one Hf atom on free-standing monolayer 1H-MoTe2 with O in place of one Te of the upper face (at the transition state for passing through) was studied in r2SCAN+rVV10 (remark: the spin state depends on the k-mesh; the top is a crossing of two electronic states), where its Hirshfeld moment of Hf equals 0.16 μB and its net spin moment equals 2 μB.